First-principles data

fluorinated α-Al2O3(0001) (15.3 bridging F/nm²) after adsorption of 0.7 HF/nm², removal of one surface atom as AlF3(g), lateral cell area of 1.37 nm² by RPBE//r2SCAN+rVV10 (remark: not checked against measurements; an upper bound) -> energy required for removal at the least strongly held site found, any ligands being taken from the surface 1.90 eV
single H trapped at an O vacancy in amorphous Ga–Zn–O with an Ga:Zn cation ratio of 1:2, E_F = E_C, 21 sampled sites capable of trapping electrons by HSE06 (relaxed in HSE06) (remark: a learned potential made the glass; not checked against measurements) -> share of sites most stable in charge state +1 100 %
reaction in water from reactants Si(NH2)3(NHBH2) and H3PO4 to products BH2(NH2) and Si(NH2)3(OP(O)(OH)2), 1 molar in pure water, molecules treated as undissociated, explicit solvent omitted by r2SCAN-D4/SMD//B3LYP-D4 (remark: checked against only a few measurements) -> free energy of reaction ΔG_r (T = 25 °C) -97.8 kJ mol⁻¹
HfO2 in the tetragonal P42/nmc structure with Y replacing 6.25% of the cations and F replacing 3.12% of the anions, cell and ions relaxed to zero stress, single Hf30Y2O62F2 SQS cell by PBEsol (remark: the same calculation in r2SCAN+rVV10 missed its lab check; the tetragonal cell is distorted, and is tetragonal only on average) -> energy difference from the polar Pca2_1 phase, E − E(Pca2_1) 62.8 meV per formula unit
polar orthorhombic (Pca21) HfO2, (001) film at -1% biaxial strain, uniform polarization reversal with oxygen crossing the cation planes, through Pbcm by HSE06 on r2SCAN+rVV10 geometries -> calculated bandgap energy (at the transition state) 5.87 eV
low-density a-InGaZnO4 (ρ = 5.24 g/cm³), H atom (of a hydroxyl; nearest O at 0.976 and 2.00 Å; its O has Zn at 2.08 Å (which has 4 O), In at 2.21 Å (6 O), In at 2.47 Å (6 O)) at an O vacancy holding two H (charge +2; as one H on metal and a hydroxyl; the missing O was bonded to 1 In, 1 Ga and 1 Zn; nearest metals Ga at 1.6 Å, Zn at 2.0 Å, Zn at 3.0 Å, In at 3.0 Å and In at 3.6 Å) by r2SCAN (remark: such values missed their lab check, which had only other elements; a learned potential made the glass) -> ²H quadrupolar coupling constant (C_Q) 0.267 MHz, EFG asymmetry parameter η 0.05
junction of two (0001)-oriented hexagonal close-packed ruthenium crystals separated by 4 atomic planes of (001)-oriented TiC in the sodium chloride structure, layers given from bottom to top, coincidence supercell of 15:10:15 surface cells, strain ≤ 1.8%, close-packed directions rotated by 4° then 4° from one crystal to the next by PBEsol + Landauer transport (remark: the same calculation in r2SCAN missed its lab check on sharp joins of pure metals; an idealized interface) -> areal resistance 2.60 fΩ m², mean electron reflectance 81.4 %, Landauer G/A 0.3134 ×10¹⁵ S/m²
W(110) (clean surface), HfCl4 adsorbed on a full inhibitor layer of trimethoxy(phenyl)silane (bound by SiPh(OMe)3 → SiC9H13O3* + ½ H2; 1.3 per nm²), lateral cell area: 1.48 nm² by transition-state theory on optB88-vdW//r2SCAN+rVV10 (remark: not checked against measurements; the inhibitors move aside, over an unknown barrier; with estimated vibrations) -> Arrhenius parameter E_a of molecular desorption at 250 °C 1.38 eV, lg(k_des/s⁻¹), molecular desorption, T = 150 °C 1.8, lg(k_des/s⁻¹), molecular desorption, T = 250 °C 5.0, lg(k_des/s⁻¹), molecular desorption, T = 350 °C 7.1
cubic BAs (space group F-43m), vacancy of B, in its lowest form at each charge by HSE06 (remark: the spin is unsure; not checked against measurements) -> formation energy change ΔE_form of the defect in charge state 0 for a -1.5% hydrostatic change in cell volume -12 meV, formation energy change ΔE_form of the defect in charge state 0 for a +1.5% hydrostatic change in cell volume 1 meV, change in defect formation energy at -2% biaxial strain in the (001) plane, most favorable orientation, charge state 0 -67 meV, change in defect formation energy at +2% biaxial strain in the (001) plane, most favorable orientation, charge state 0 -40 meV, strain-induced shift in formation energy for the lowest-energy defect orientation, uniaxial stress along [110], -1% strain, q = 0 -10 meV, strain-induced shift in formation energy for the lowest-energy defect orientation, uniaxial stress along [110], +1% strain, q = 0 -3 meV
one Ru adatom at the triangular-microfaceted B step of the Rh(111) surface by transition-state theory on r2SCAN+rVV10 with PBEsol's prefactor (remark: this method missed its lab check on barriers; the adatom is metastable, as it's lower once it enters or rearranges the surface; functionals disagree on its spin; the slab's magnetism may be an artefact) -> hopping rate per path along the step edge, at its foot, at 25 °C 3.5 s⁻¹, hopping rate per path along the step edge, at its foot, at 100 °C 760 s⁻¹, hopping rate per path along the step edge, at its foot, at 250 °C 350000 s⁻¹, hopping rate per path along the step edge, at its foot, at 400 °C 1e+07 s⁻¹
He–Ar pair (neutral atoms, isolated), lowest state found, E(AB) − E(A) − E(B) by scalar-relativistic MP2 (remark: the same calculation in r2SCAN missed its lab check on noble gases' repulsion below 80 eV) -> potential energy of interaction with the atoms 2 Å apart 0.609 eV, potential energy of interaction with the atoms 2.2 Å apart 0.274 eV, potential energy of interaction with the atoms 2.4 Å apart 0.118 eV, potential energy of interaction with the atoms 2.6 Å apart 0.047 eV, potential energy of interaction with the atoms 2.8 Å apart 0.016 eV
oxygen vacancy near the a-HfO2/a-In2O3 interface, 6.5 Å into the amorphous In2O3 from interface 2, site bonded to 4 In, E_F at the VBM of amorphous In2O3, vs. O2 molecules by r2SCAN (remark: one site in one model; not converged with the cell's size; a lower structure may be missing; not checked against measurements) -> E_f (q = +2) 0.45 eV
amorphous In-Zn oxide (In:Zn = 2:1), Zn atom (bonded to 4 O; 3.72 Å from the defect) at an O vacancy holding one H (charge -1; as H on metal; the missing O was bonded to 3 In and 1 Zn; nearest metals In at 1.8 Å, In at 2.0 Å, Zn at 2.1 Å, In at 3.2 Å and In at 3.4 Å) by r2SCAN (remark: such values missed their lab check; a learned potential made the glass; it may ionize in a larger cell; metals trap two of the electrons, and in HSE06 such forms are almost never as stable as charge +1; includes a lasting rearrangement of the glass) -> ⁶⁷Zn C_Q -33.2 MHz, EFG asymmetry parameter η 0.29
Pt(PF3)4* → Pt(PF3)3* + PF3* on Si-terminated PtSi(011) (lattice parameters b < a < c) by optB88-vdW//rev-vdW-DF2 (remark: the same calculation in rev-vdW-DF2 missed its lab check; DFT didn't follow the whole path) -> activation energy from the adsorbed reactant 0.42 eV, E_TS − E(gas-phase reactant) -0.31 eV
reaction NiCp(NO)(g) + 2 SiH3Cl(g) → NiSi2(s) + 5/2 C2H2(g) + 2 H2(g) + NO(g) + 2 HCl(g) by ωB97M-V with measured sublimation enthalpies and rev-vdW-DF2's formation energy of the solid (remark: this method missed its lab check) -> ΔH_298K for the reaction 4.37 eV
bare C54-phase TiSi2(001), surface Si atom (bonded to 2 Si and 3 Ti, and to O of the adsorbate; 0.1 Å below the adsorbate-free surface's top heavy atom) beside reacted H2O2 (split into OH (on Ti) and OH (on Si and Ti)), surface coverage 0.64 nm⁻² by r2SCAN ΔSCF on r2SCAN+rVV10 geometries (remark: its lab check passed, but had no case like this; the thin slab distorts; the surface is metastable, as it has a lower form; other products may be lower) -> BE(Si 2p3/2) relative to the Fermi edge with single-line experimental calibration 99.98 eV, binding energy offset of the silicon 2p3/2 photoemission peak from the substrate's own peak 1.01 eV, Si 2p3/2 core-level shift excluding final-state screening, relative to the same line of the substrate 0.93 eV, ΔBE_final(Si 2p3/2) vs. substrate peak 0.08 eV
thermal ALD of Al3Sc on Al/Sc-terminated Al3Sc(111) from Sc(Me-amd)Cp2, then AlI3, then H2, doses: 10 Pa for 2 s then 100 Pa for 10 s then 100 Pa for 10 s, with 5 s purges, Me-amd: N,N'-dimethylacetamidinate by a mean-field microkinetic model on r2SCAN+rVV10//rev-vdW-DF2 (worse than guessing on published processes) (remark: this model missed its lab check; the model has no sink for the precursor's carbon, so any that stays limits growth; saturation is unsure, as dense layers rebuild the surface; etching, with solid AlN favoured; that may be false, as this functional puts deposition too far uphill; not yet steady) -> net areal density of Al atoms added per cycle at 400 °C -1.7 atoms/nm², net areal density of Sc atoms added per cycle at 400 °C -0.56 atoms/nm²
c-elemental silicon, substitutional Pt atom (Pt_Si), total spin moment of 1 μB in the +1 charge state and 0 μB in the 0 charge state by r2SCAN (remark: the spin is unsure; such values missed their lab check) -> Franck–Condon shift d_FC in charge state +1, from the geometry of charge state 0 0.10 eV, Huang–Rhys factor on the q = +1 potential energy surface, starting from the q = 0 structure 8.2, ħω_eff, charge state q = +1, along the +1/0 configuration coordinate 12 meV, Franck–Condon shift d_FC in charge state 0, from the geometry of charge state +1 0.15 eV, Huang–Rhys factor on the q = 0 potential energy surface, starting from the q = +1 structure 9.8, ħω_eff, charge state q = 0, along the +1/0 configuration coordinate 16 meV
Si27C18O45H54 model of organosilicate glass (SiCOH) with a methyl-to-silicon ratio of 2:3, one Kr atom by r2SCAN on r2SCAN+rVV10 geometries (remark: not checked against measurements; the glass is a bond-switching model) -> insertion energy at the most favorable site (from the gas phase, negative when bound, median across 5 cells) -0.03 eV
substrate-free ZrO2 film 8 cation layers thick, cut parallel to the (110) plane of the monoclinic P21/c crystal, 5 H2O(ads) per side per cell, cell area 39 Å² by LDA on r2SCAN+rVV10 geometries (remark: not checked against measurements) -> ΔE vs. bulk m-phase (P21/c) and free H2O at 0 K -443.7 meV per cation
amorphous InGaZnO_x (In/Ga/Zn molar ratio 4/1/1), In atom (bonded to 4 O; 3.55 Å from the defect) at interstitial H (charge -1; as H on metal; nearest metals In at 1.8 Å, In at 2.0 Å, In at 2.4 Å, In at 3.2 Å and In at 3.6 Å) by HSE06 on r2SCAN geometries (remark: such values missed their lab check, which had only other elements; a learned potential made the glass; the structure isn't a minimum in HSE06; usually not the lowest form at this charge; includes a lasting rearrangement of the glass) -> QCC C_Q for In-115 -280 MHz
aqueous cleavage of the Si-N bond of Si(NH2)3-N(SiH3)2 (a cluster model of silicon nitride) by water (helped by NH4⁺), associative attack at 1 molar etchant, with 3 more water molecules included explicitly by ωB97M-V/SMD//B3LYP-D4 (remark: this method missed its lab check) -> electronic energy ΔE of the third reaction intermediate (adduct) measured from the separated reactants -68.3 kJ mol⁻¹, electronic energy of the fourth transition state relative to the separated reactants (2 H transfers) -47.9 kJ/mol, electronic energy ΔE of the fourth reaction intermediate (adduct) referenced to infinitely separated reactants -136.1 kJ mol⁻¹, electronic energy of the fifth transition state relative to the separated reactants (H transfer) -60.2 kJ/mol, electronic energy ΔE of intermediate 5 (adduct) with respect to the free reactants -60.4 kJ mol⁻¹, electronic energy of the sixth transition state relative to the separated reactants (H transfer) -51.5 kJ/mol
Si-decorated Σ3 (112)[1-10] coherent twin boundary of bcc Mo, solute in place of Mo, solute density per area 2.74 nm⁻² by PBEsol + Landauer transport (remark: the same calculation in r2SCAN missed its lab check on pure metals' clean boundaries; may not be converged) -> excess specific resistance relative to the clean boundary 0.256 fΩ m², areal resistance 0.905 fΩ m², mean electron reflectance 52.9 %, Landauer G/A 0.5842 ×10¹⁵ S/m²
adsorbed CCN on the Ni-terminated (100) surface of δ-Ni2Si (axis convention b < a < c) by rev-vdW-DF2 -> d_min(C–Ni), adsorbate C to surface Ni 1.88 Å, d_min(C–Si), adsorbate C to surface Si 1.98 Å, d_min(N–Ni), adsorbate N to surface Ni 1.99 Å, length of the C–C bond in the adsorbed state 1.38 Å, intra-adsorbate C–N bond length 1.21 Å
bare Pt(111) slab, C atom (in C10H9Ru; bonded to H, 2 C and Ru; one of 9 alike) of the adsorbed product of the step RuCp2 → C10H9Ru* + H* (RuCp2 dissociates at a C-H bond of a ring), surface coverage 0.94 nm⁻² by r2SCAN on r2SCAN+rVV10 geometries (remark: the program warned about the relaxation's electronic state; the product may have lower forms; a charge-transfer final state, so the main line may lie higher) -> Bader charge of C with the core hole (hole charge included) -1.23 e, gain in QTAIM electron population of the adsorbate due to the core hole (exaggerates the charge transfer) 0.69
the reaction AlH2(N(CH3)2)* → AlH(N(CH3)2)* + H* on Al/Ir-terminated IrAl(110) by optB88-vdW//rev-vdW-DF2 (remark: the same calculation in rev-vdW-DF2 missed its lab check) -> E_TS − E(gas-phase reactant) -3.32 eV
gaseous RhBr(CO)3, name: bromotricarbonylrhodium by ωB97M-V without VV10//ωB97X-D3(BJ) -> dipole moment 3.40 D
CuI + NH3 → CuH(NH2)I (gas phase, oxidative addition) by PBE0-D3(BJ)//ωB97X-D3(BJ) (remark: the same calculation in ωB97M-V missed its lab check on activation energies) -> activation enthalpy at 298 K relative to the separated reactants on the triplet surface 252.5 kJ mol⁻¹
bare Ir(111) slab, O atom (bonded to C, and to 2 Ir of the surface) of intact adsorbed HCHO, surface coverage 0.98 nm⁻² by r2SCAN ΔSCF on r2SCAN+rVV10 geometries (remark: at best metastable, as a reacted form is lower) -> BE(O 1s) relative to the Fermi edge with single-line experimental calibration 530.50 eV
α-cristobalite SiO2 cut along the (101) plane and hydroxylated to 4.9 Q³ Si–OH groups per nm², etch step (*O)3Si(CH3) + HCl(g) → (*O)3SiCl + CH4(g) (HCl replacing CH3), periodic slab with a lateral area of 1.63 nm² by r2SCAN+rVV10 -> position of the slab's highest occupied electronic level after the step and loss of any gaseous product (vacuum level set to zero) -8.05 eV, vacuum-referenced energy of the slab's lowest unoccupied state after reaction and desorption of any volatile product -1.54 eV, Δμ_⊥ per cell (outward positive, post-step minus pre-step surface, any gas product gone) -0.19 e Å
Al5W (space group #182), N in an interstitial position (N_i) by LAK + defect scattering theory (remark: not checked against measurements; only the initial slope, as a whole at.% may add far less) -> isotropic average of the dilute-limit defect resistivity per at.% 13.0 μΩ cm per at.%
gaseous Ti(GeH3)Cl3, name: trichloro(germyl)titanium by B2GP-PLYP-D3(BJ)//ωB97X-D3(BJ) (remark: not checked against measurements) -> vertical ionization potential 9.57 eV, IP_ad (cation rearranges during geometry optimization) 8.26 eV, vertical electron affinity 1.98 eV, EA_ad 2.55 eV, VDE of the anion 2.93 eV